Computed values

Crystal & observed & Method & Computed largest gap near E$_F$ [eV] & Computed electronic gap between occupied and empty levels [eV] \\
\hline
zircon-type ZrSiO$_4$ & band gap = 6.5 eV (body-centred tetragonal, approximate) & HSE06@PBE & 6.976 & 6.976 \\